Computed values

With DFT (PBEsol), we obtain for Sb replacing Si (Sb$_{\mathrm{Si}}$) (3-fold site) in CGeSi$_2$ (R3m, #160) (dopant: Sb, 12.5%) an a-axis length of 3.578 Å, a unit-cell edge length c of 17.51 Å, an average distance from the impurity site to the 3 nearest atoms of 2.384 Å and a relative change in volume per atom of 10.38 %.
Calculations on B$_2$CSiZn (Pmn2$_1$, #31) with DFT-LDA yield an electronic density of states near the Fermi level (within about 0.4 eV) of 0.128 states/eV per atom.
Calculations on MgZnF4 (I41md) with SevenNet-l3i5+D3(BJ) (machine-learned potential) yield a formation energy from the elements of -2.98 eV per atom.
Calculations on Ag replacing Pt (Ag$_{\mathrm{Pt}}$) in pyrite-type platinum dibismuthide (Pa$\bar{3}$, #205) (dopant: Ag, 25%) with DFT (r2SCAN) yield an electronic density of states near the Fermi level (within about 0.4 eV) of 0.408 states/eV per atom.
Calculations on the IrNbSi (001) surface (Pnma, #62) (thickness t = 10.9 Å) with DFT (r2SCAN) yield a γ$_{surf}$ of 2.99 J/m^2.
With DFT (PBEsol), we obtain for ordered Si$_{0.875}$Ge$_{0.125}$ (P$\bar{4}$3m, #215) a ρ$_{calc}$ of 2.734 g cm⁻³, a mean nearest-neighbor separation of 2.364 Å, an a-axis length of 5.468 Å, an average distance between Si and its 4 nearest neighbours of 2.364 Å and an average distance between Ge and its 4 nearest neighbours of 2.395 Å.
With r²SCAN+rVV10, we obtain for AlO$_6$Sc$_2$Y (R3, #146) (remark: doubtful) an orientationally averaged effective hole mass (harmonic average) of 2.326 m0.
With DFT (PBEsol), we obtain for BiSbSeTe$_2$ (C2/m, #12) (remark: doubtful: it includes the strain energy of another functional's geometry) a formation energy from the elements of -0.24 eV per atom.
With PW91, we obtain for a thin film exposing the (100) face of AlAs$_3$GaIn (film thickness ca. 8 Å, Miller indices {100} in the underlying tetragonal lattice, Sb substitution at the outermost As positions) a calculated bandgap energy of 0.36 eV.
With DFT-LDA, we obtain for Ge replacing Sn (Ge$_{\mathrm{Sn}}$) (next to 7 La and 2 Sn) in La$_3$Sn$_4$ (P2$_1$/m, #11) (sublattice concentration 1/16) (remark: doubtful: it includes the strain energy of another functional's geometry) a substitution energy E$_{sub}$ of 0.01 eV.
With DFT (PBE), we obtain for the (001) surface of TiAu2 (I4/mmm) (8.5 Å film) a magnetization M of 0.21 μB/atom.
With DFT (PBE), we obtain for GeO$_6$Ti$_2$ (C2, #5) a formation energy from the elements of -2.53 eV per atom.
With optB86b-vdW, we obtain for the CsCl-type AuMg (110) surface (thickness t = 13.8 Å) an E$_{vac}$ − E$_F$ of 4.26 eV.
With DFT (PBEsol), we obtain for Au replacing Cd (Au$_{\mathrm{Cd}}$) in CdGa$_2$PdSr (Cmme, #67) (sublattice concentration 1/6) an electronic density of states near the Fermi level (within about 0.4 eV) of 0.514 states/eV per atom.
Calculations on ordered MgZnSi$_{0.5}$Ge$_{0.5}$O$_4$ (Imm2, #44) with DFT (PBEsol) yield an electron effective mass m* of 0.30 m0.
Calculations on a 2D sheet of PS$_3$Zn (C2/m, #12) (1L) with r²SCAN+D3(BJ) yield an electron effective mass m* of 0.30 m0.